Formula & Symmetry & System & Method & Result & expt. \\
\hline
monoclinic Pb2TeO5 & C2/c & - & HSE06 & calculated direct gap E_g^dir 3.76 eV; ρ 8.63 g/cc; energy above the convex hull of competing phases -25 meV per atom & density = 8.806 g/cm³ (ottoite, calculated from X-ray cell) \\
rhombohedral Sc8C3OS4 & R-3m & anion: C & r2SCAN & hydrolysis energy (forming CH4) -3.18 eV per H₂O & - \\